rVV10 run on CdFeBr4 (space group C2/m), sheet, 1 layer finished: electron work function = 5.59 eV
optB88-vdW run on TiZrPTe₂ (space group C2/m), 2D form, 1 layer finished: electron work function = 5.09 eV
PBE+D3(BJ) run on NbMoS₄ (space group C2/m), 2D form, 2 layers finished: electron work function = 6.03 eV
vdW-DF2 run on TaMoC₂ (100) (space group Imm2), 7.4 Å film finished: electron work function = 4.00 eV
DFT (PBE) run on Co₂NiAl (100) (space group I4/mmm), 3.6 Å film finished: electron work function = 4.46 eV
DFT (PBEsol) run on Fe₂SeTe (100) (space group Pmmn), 7.8 Å film finished: electron work function = 4.50 eV
PW91 run on TeSe (110) (space group P4/mmm), 17.2 Å film finished: electron work function = 4.66 eV
r²SCAN+D3(BJ) run on HfTaS₂Te₂ (space group P2/m), 2D form, 1 layer finished: electron work function = 4.64 eV
PBE+SOC run on SnGeTe₂Se₂, 2D form finished: electron work function = 5.19 eV
r2SCAN meta-GGA run on SrAg₂ (110) (space group Imma), 4.0 Å film finished: electron work function = 2.82 eV
DFT (PBEsol) run on LaPt₂Si₂ (110) (space group P4/nmm), 4.3 Å film finished: electron work function = 4.01 eV
r2SCAN meta-GGA run on Cu₂Al₃ (101) (space group I4/mmm), 8.2 Å film finished: electron work function = 4.40 eV